When a (1 1 0)-oriented surface of RhTi$_{3}$Zn$_{2}$ (space group P4mm) (4.4 Å film) is calculated with SevenNet-0 (machine-learned potential), the surface energy γ is 1.33 J/m2.
When a (1 1 0)-oriented surface of O$_{4}$PbZr (space group I4$_{1}$/a) (5.5 Å film) is calculated with HSE, the surface energy γ is 1.29 J/m2.
We ran MS1 on a (1 1 0)-oriented surface of S$_{4}$Ti$_{5}$ (space group I4/m) (19.7 Å film) (remark: doubtful: it includes the strain energy of another functional's geometry) and found that its surface energy γ is 0.63 J/m2.
When a (1 1 0)-oriented surface of Pt$_{3}$Ru$_{4}$ (space group I4/mmm) (9.5 Å film) is calculated with HSE (remark: doubtful: it includes the strain energy of another functional's geometry), the surface energy γ is 2.94 J/m2.
We ran PET-OMat-S (machine-learned potential) on a (11-20)-oriented surface of Al$_{2}$C$_{2}$TaTi$_{3}$ (space group P3m1) (6.1 Å film) and found that its surface energy γ is 2.38 J/m2.
We ran TPSS on the (100) surface of Na5HCl4 (space group I4/mmm) (7.8 Å film) (remark: doubtful: it includes the strain energy of another functional's geometry) and found that its surface energy γ is 0.28 J/m2.
When a (0 1 0)-oriented surface of Cd$_{5}$STe$_{4}$ (space group Cm) (4.5 Å film) is calculated with PET-OMat-S+D3(BJ) (machine-learned potential), the surface energy γ is 0.33 J/m2.
When a (1 0 0)-oriented surface of AgBr$_{6}$Cs$_{2}$Cu (space group I4/mmm) (3.7 Å film) is calculated with HSE, the surface energy γ is 0.11 J/m2.
When a (11-20)-oriented surface of KLiSbTl (space group R3m) (4.7 Å film) is calculated with GGA-PBEsol, the surface energy γ is 0.34 J/m2.
We ran GGA-PBEsol on a (0 0 1)-oriented surface of LaO$_{4}$Sb (space group I4$_{1}$/a) (5.8 Å film) and found that its surface energy γ is 0.81 J/m2.
We ran PET-MAD-S 1.6 (machine-learned potential) on a (11-20)-oriented surface of AsSn$_{2}$Te (space group R3m) (8.2 Å film) and found that its surface energy γ is 0.39 J/m2.
We ran HISS on a (0 1 0)-oriented surface of Br$_{5}$SbSr$_{4}$ (space group C2/m) (9.2 Å film) (remark: doubtful: it includes the strain energy of another functional's geometry) and found that its surface energy γ is 0.40 J/m2.
We ran r2SCAN+SOC on a (1 0 0)-oriented surface of As$_{3}$BiPd$_{4}$ (space group Imm2) (9.7 Å film) (remark: doubtful: it includes the strain energy of another functional's geometry) and found that its surface energy γ is 0.68 J/m2.
We ran SevenNet-0 (machine-learned potential) on a (1 1 0)-oriented surface of Au$_{5}$La$_{4}$Y (space group P4/mmm) (10.4 Å film) and found that its surface energy γ is 0.51 J/m2.
We ran HSE on a (1 0 0)-oriented surface of AsCuPd$_{6}$ (space group I4/mmm) (4.0 Å film) (remark: doubtful: it includes the strain energy of another functional's geometry) and found that its surface energy γ is 1.18 J/m2.
When a (1 0 1)-oriented surface of Br$_{4}$I$_{2}$Rb$_{2}$Te (space group I4/m) (12.7 Å film) is calculated with r2SCAN+rVV10, the surface energy γ is 0.14 J/m2.